crystal & space group & method & formation energy from the elements [eV per atom] \\
\hline
CoPt5Ni2 & I4/mmm & DFT (PBEsol) & -0.05 \\
Sr2AgO2I & R-3m & r2SCAN meta-GGA & -2.11 \\